slab of Si(100)-(2×1) with the dimer atoms capped by one OH each along one side of the row and one H each along the other, and 0.8 OH per nm² subsequently exchanged for Cl, recoil ejection of Cl from the surface, kick along the outward normal to the Cl atom, which has 1 Cl-Si bond to the surface and lies 0.14 Å below the highest atom, 1.18 nm² cell at 0 K by r2SCAN molecular dynamics (remark: not checked against measurements) → estimated final outward KE of ejected Cl following a recoil of 4.953 eV 0.19 eV, estimated final outward KE of ejected Cl following a recoil of 6.121 eV 1.52 eV